Calculated properties

amorphous InGaZnO$_4$ (a-InGaZnO$_4$), O atom (bonded to 1 In, 1 Ga and 1 Zn; to 1 In, 1 Ga and 2 Zn without the defect; 2.64 Å from the defect) at an O vacancy (charge +2; the missing O was bonded to 2 Ga and 1 Zn; nearest metals Ga at 2.1 Å, Zn at 2.2 Å, Ga at 2.6 Å, Zn at 3.0 Å and In at 3.2 Å) | DFT (r2SCAN) (remark: not checked against measurements; a learned potential made the glass; without the cell's charged background, about 0.2 eV higher per unit of positive charge; with the core hole its sign may differ) | initial-state O 1s core-level shift (CLS) from the mean O binding energy in the defect-free film 0.19 eV | change in the atom's initial-state O 1s binding energy on introducing the defect 0.28 eV